Crystal; Symmetry; System; Functional; Thermal expansion anisotropy (α_max − α_min along the cell axes) from 300 K to 1600 K in MD with a universal potential [ppm/K]
Co₂ReVB₂; Pmn2₁; temperature: 1600; PET-MAD; 1.3